Calculated properties

Compound & Symmetry & System & Method & Calculated least direct gap [eV] \\
\hline
HgF₂ & Fm3̄m & - & r²SCAN & 1.45 \\
La₂O₂Te & I4/mmm & at the r2SCAN geometry & G₀W₀@HSE06 & 3.90 \\